Computed values

At the r2SCAN+SOC level, a (110)-oriented surface of Sc-Au-Ag compound ScAuAg (P4/mmm, no. 123) (5.0 Å thick) shows a density of states N(E) averaged over approximately EF ± 0.2 eV of 0.821 states/eV per atom.

According to HSE06 hybrid DFT, a (11-20)-oriented surface of Ba-Mg-Cu compound BaMgCu2 (R-3m, no. 166) (4.5 Å thick) (remark: doubtful) has a density of states N(E) averaged over approximately EF ± 0.2 eV of 0.332 states/eV per atom.

At the HSE06 hybrid DFT level, a (0001)-oriented surface of Rh-Pt compound Rh3Pt (P63/mmc, no. 194) (6.6 Å thick) shows a density of states N(E) averaged over approximately EF ± 0.2 eV of 1.047 states/eV per atom.

According to SCAN+rVV10, a (001)-oriented surface of Ti2W2C3 (titanium tungsten carbide) (C2/m, no. 12) (10.3 Å thick) has a density of states N(E) averaged over approximately EF ± 0.2 eV of 0.446 states/eV per atom.